DFT results

[BEEF-vdW] CuPt-ordered InGaP2 (R3m), +3% biaxial strain in the (10-10) plane: strain energy = 16.69 meV/atom, ⟨σ∥⟩ (tension positive) = 3.648 GPa
[PBEsol] Zn8SeTe7 (P3m1), (10-10) in-plane biaxial strain of -2%: lowest zone-center optical phonon frequency (negative if imaginary) = 19.64 1/cm